- 4H-SiC, pair made of a scandium dopant on a silicon site and a vanadium dopant on a silicon site, kk configuration on Si sites, total magnetic moment 1 μ_B for q = +1 and 0 μ_B for q = 0, metastable configuration for q = 0: DD-r2SCAN + one-dimensional multiphonon theory with HSE06 coupling (remark: the carrier changes its orbital on the way; from an extrapolated curve; such values missed their lab check badly, and real capture can be far faster) hole capture cross-section σ_p at 300 K via direct multiphonon emission, defect charge q = 0 before capture 1.1e-14 cm²
- ordered Hf₀.₅Zr₀.₅O₂ (Pc, No. 7), pair made of a silicon dopant on a hafnium site and a missing oxygen atom, O site, 2 Hf + 1 Zr neighbours at a mean 2.11 Å, net moment 0 μB at charge +2 and 1 μB at charge +1: DD-r2SCAN (remark: one charge is never the lowest (negative U)) (2+/+) CTL above the VBM 4.53 eV, (2+/+) CTL below the CBM 1.80 eV
- GaAs (111)B (clean, 2x2 reconstruction), reaction CBr4(g) → CBr3* + Br* (dissociative adsorption) at two atoms of one trimer (bare As and bare As), 1.66 nm² surface cell: RPBE//r2SCAN+rVV10 (remark: not checked against measurements) reactant adsorption energy (negative if bound) 0.08 eV, overall reaction energy, from the separated reactants to the product 0.37 eV
- amorphous indium gallium zinc oxide with an atomic ratio of In:Ga:Zn = 1:3:6, O atom (bonded to 1 Ga and 3 Zn; 3.35 Å from the defect) at an O vacancy holding one H (charge +1; as H on metal; the missing O was bonded to 1 Ga and 3 Zn; nearest metals Zn at 1.8 Å, Zn at 1.8 Å, Zn at 2.7 Å, Zn at 2.9 Å and Ga at 2.9 Å): HSE06 on r2SCAN geometries (remark: such values missed their lab check; a learned potential made the glass; includes a lasting rearrangement of the glass; the sign means little, as η is near 1) electric quadrupole coupling constant C_Q of the O-17 nucleus -2.38 MHz